TiSi3O8 (C2/m), neutral H interstitial, 36-atom cell, from the pure elements / SevenNet-0 (machine-learned potential) / formation energy: 0.29 eV